Computed values

At the RPBE//rev-vdW-DF2 level, the reaction AlH(CH3)2* → Al(CH3)2* + H* on Al-terminated RuAl(100) precovered with 2.5 Me-amd per nm² (1.61 nm² cell, Me-amd: N,N'-dimethylacetamidinate) (remark: the clean surface's cell may differ in width) shows a change in apparent activation energy relative to the clean surface, both measured from the gas phase of 1.07 eV.

At the HSE06 ΔSCF level, a Ge atom (bonded to 2 Si at 2.41 Å and 1 Ge at 2.58 Å; 2.1 Å from the defect's centre; 0.6 Å into the Si0.5Ge0.5 from the interface) at a Ge vacancy (charge 0; 2.1 Å into the Si0.5Ge0.5 from the interface) in a stack of epi-Si0.5Ge0.5 on (001) Si with no strain relaxation (remark: atoms' shifts narrowly missed their lab check; one small model of the interface) shows a Ge 2p core-level shift relative to the same atom in the defect-free structure of -0.11 eV.

According to LAK on r2SCAN geometries, an O atom (bonded to 1 Ga and 2 Zn; 2.61 Å from the defect) at an O vacancy holding one H (charge -1; as H on metal; the missing O was bonded to 1 Ga and 3 Zn; nearest metals Ga at 1.7 Å, Zn at 1.8 Å, Zn at 2.3 Å, Zn at 2.6 Å and Zn at 3.1 Å) in a-GaZnO (Ga:Zn = 1:5) (remark: such values missed their lab check; a learned potential made the glass; it may ionize in a larger cell; metals trap two of the electrons, and in HSE06 such forms are almost never as stable as charge +1; the sign means little, as η is near 1) has a ¹⁷O QCC (C_Q) of 4.37 MHz.

According to DFT-HSE06, the C_O–La_Zr center in HfZrO4 (HZO) (Pc, #7) (polar orthorhombic phase, Hf and Zr in alternate (001) planes, charge 0, spin 1/2, on the O site with 1 Hf and 2 Zr at a mean 2.11 Å, about C1 symmetry, nucleus: O with 2 Zr at 2.00 to 2.20 Å and 1 Hf at 2.10 Å, 2.85 Å from the atom with the most spin) has an atomic p spin population ρp (PAW sphere) of 0.015 electrons.

According to ωB97X-D3(BJ), the transition state of the gas-phase protolysis AlH(CH3)2 + H2O2 → AlH(CH3)(OOH) + CH4 (singlet path) has an interatomic distance R(H-C) of the incipient bond of 1.50 angstrom and a BO_Mayer(H–C) of the forming bond of 0.36.

At the r2SCAN with half a core hole level, an O atom (neighbours Ga at 1.85 Å (which has 4 O), In at 2.15 Å (6 O), In at 2.17 Å (5 O), In at 2.31 Å (6 O)) in amorphous In-Ga-Zn oxide (In:Ga:Zn = 10:1:1) (defect-free, quenched sample 5, 1 eV broadening, energy scale calibrated to ZnO's measured peak) (remark: not checked against measurements; a learned potential made the glass) shows an O K-edge XANES peak height (absolute cross section, peak 1 of 3) of 1.36 Mb, a X-ray absorption cross-section σ at the 2nd of 3 O K-edge peaks of 0.79 Mb and an O K-edge XANES intensity at the top of peak 3 of 3 (as a cross section) of 0.92 Mb.

According to optB88-vdW//rev-vdW-DF2, Co(CH2CHCH2)(CO)3* dissociation to Co(CH2CHCH)(CO)3* and H* on the Co/Si-terminated CoSi(100) surface at a preadsorbed CO coverage of 3.8 nm⁻² (1.56 nm² cell) (remark: this method puts whole depositions too far uphill) has a ΔrE for separately adsorbed species of -0.13 eV.

At the DFT-r2SCAN level, Ge migration by the interstitial mechanism in Ti2CN (I41/amd) (an ordered alloy) (remark: not checked against measurements) shows a migration energy along [100] of 1.98 eV, a migration energy in the (001) plane of 2.92 eV, a 3D migration barrier of 3.12 eV, a dissolution energy of Ge at the rate-limiting saddle point (reference: bulk germanium) of 11.00 eV, a ΔE (true interstitial − most stable form, on a host atom's site) of 1.25 eV and an interstitial migration energy Em along a path that never takes a substitutional site of 0.73 eV.

According to r2SCAN+rVV10, the reaction TiCl3* → TiCl2* + Cl* (further dissociation; following TiCl4 → TiCl3* + Cl*; the grafted Ti is bonded to two O of the surface) on bare (10-10)-oriented wurtzite ZnO substrate (1.34 nm² cell) has a Bader partial charge of the reacting oxygen atom at the transition state of -1.28 e, a Bader partial charge of the reacting titanium atom at the transition state of 2.21 e and a Bader partial charge of the reacting chlorine atom at the transition state of -0.64 e.

At the RPBE//rev-vdW-DF2 level, the reaction H2O* → OH* + H* on Ru(0001) precovered with 1.9 chd per nm² (1.59 nm² cell, chd: 1,3-cyclohexadiene) (remark: any barrier to entering the layer is left out) shows an ETS − E(gas-phase reactant) of 0.67 eV.

According to DFT-r2SCAN, the Cr_Rh defect in RhSi (rhodium silicide) (Pnma, #62) (rich limits set by the pure elements or spontaneous vacancies, ignoring other compounds) (remark: not checked against measurements) has a solution energy of Cr under Rh-rich conditions, relative to bulk Cr of 1.55 eV and a solution energy of Cr under Si-rich conditions, relative to bulk Cr of -0.14 eV.

At the HSE06+D3(BJ)//r2SCAN+rVV10 level, a single Au adatom on hydroxylated monoclinic HfO2(-111), with 2.3 terminal OH and 2.3 bridging OH per nm² (unreacted with the surface) (remark: the same calculation in r2SCAN+rVV10 missed its lab check) shows a −E_ads, relative to the free atom (positive for stable adsorption) of 1.00 eV.

According to PBEsol (partly with r2SCAN force constants) + T-matrix and Boltzmann transport, interstitial N in wurtzite BeO (P63mc) (charge -1, no free-carrier scattering, averaged over directions) (remark: the same calculation in r2SCAN missed its lab check on dopants that give free carriers; the defect's scattering is probably a little low) has a lattice thermal conductivity κL (300 K, 1e17 defects/cm³) of 370 W/m-K, a phonon thermal conductivity at room temperature and a defect density of 1 × 10¹⁸ cm⁻³ of 364 W/m-K, a κph (T = 300 K, n_def = 1 × 10¹⁹ cm⁻³) of 317 W/m-K, a kph (300 K, defect conc. 1e20 cm⁻³) of 164 W/m-K and a lattice thermal conductivity κL (300 K, 1e21 defects/cm³) of 51.5 W/m-K.

At the DFT-HSE06 level, the Ge_Si–Na_i center in alpha-quartz silica (P3_221, #154) (charge 0, spin 1/2, about C1 symmetry, nucleus: O with 1 Si at 1.60 Å, 1 Ge at 1.85 Å and 1 Na at 2.19 Å, 1.85 Å from the atom with the most spin) (remark: this charge is never the stable one) shows a ¹⁷O principal hyperfine coupling constant (smallest in magnitude) of -27.1 MHz, a principal component of A(¹⁷O) with the second-largest magnitude of -27.2 MHz, a principal component of A(¹⁷O) with the largest absolute value of -41.7 MHz and a core spin-polarisation contribution to A_iso(¹⁷O) of 3.06 MHz.

According to r2SCAN ΔSCF, the Mg_Ga–O_P center in zinc-blende gallium phosphide (F-43m, #216) (charge -2, atom: O with 2 Ga at 1.90 Å and 1 Mg at 1.98 Å, part of the defect) (remark: such values missed their lab check; one k-point can split like atoms by about 0.3 eV) has an O 1s core-level shift with respect to O_P in the +1 charge state of -1.72 eV, an initial-state O 1s binding-energy shift with respect to the O_P defect with charge +1 of -2.07 eV and a final-state contribution to the O 1s core-level shift relative to O on the P site in charge state +1 of 0.35 eV.

At the HSE06 ΔSCF on r2SCAN+rVV10 geometries level, a surface C atom (bonded to 3 Si, and to C of the adsorbate; level with the adsorbate-free surface's top heavy atom) beside intact adsorbed acetylacetone (enol) on 4H-SiC (11-20), clean (coverage 0.93 per nm²) (remark: at best metastable, as a reacted form is lower) shows a binding energy Eb of the carbon 1s level with respect to the vacuum level of the surface without adsorbates (calibrated to one measured line) of 288.34 eV and a XPS chemical shift of C 1s from the substrate component of 0.44 eV.